First-principles data

Crystal	Space group	Method	Result
Au₅Sn	Cmmm	r²SCAN	unscreened Drude plasma frequency ħω_p 6.97 eV; minimum principal-axis bare plasma energy ħω_p,min 6.40 eV; plasmonic FOM (−Re ε/Im ε) at 633 nm 1.2; solar absorptivity of the opaque material 24 %; daylight transmission at 10 nm thickness 30 %; width of the hyperbolic region 0.00 eV
NaTlCa₂O₄	Imma	r²SCAN	average QTAIM charge of Na 0.86 e; average QTAIM charge of Tl 1.42 e; average QTAIM charge of Ca 1.54 e; average QTAIM charge of O -1.34 e